Simulation summary

Q: What does PBE give for a sheet of Bi2Sc2Se3TeS2?
A: The mean distance to the closest neighbouring atom is 2.724 Å, the vertical distance between the top and bottom atoms is 7.073 Å, the cell parameter a is 3.992 Å, the lattice constant b is 7.006 Å and the average distance from the Sc site to its 6 nearest neighbors is 2.761 Å.